Calculated properties

1. Ba3LaIrO6 (R-3c), (01-12) surface, ending in half a plane of BaLa over O, from the bulk band edges: HSE06 (remark: The ionisation energy lies outside the usual range, so it may be wrong) ionization potential (IP) 1.51 eV
2. (0001)-oriented WMo2Se2S4 surface (#156), outermost layer Se, subsurface Mo, Se, S and W, from the bulk band edges: r2SCAN+rVV10 ionization potential (IP) 5.37 eV
3. (101)-oriented GaCrTeO6 surface (#102), outermost layer O, subsurface Ga, from the bulk band edges: r2SCAN+U ionization potential (IP) 6.89 eV
4. Sc3WO7 (scandium tungsten oxide) (#20), (001) facet, outermost layer half a layer of Sc2O3, subsurface 2 O, from the bulk band edges: HSE06 ionization potential (IP) 4.47 eV